[r2SCAN] Ag solute at the (10-13)[1-210] symmetrical tilt grain boundary in hcp Ru, substituting on the most compressed Ru site, one solute atom per 0.67 nm² (remark: this method missed its lab check): E_seg relative to a substitutional site in bulk Ru (negative if bound) = -0.50 eV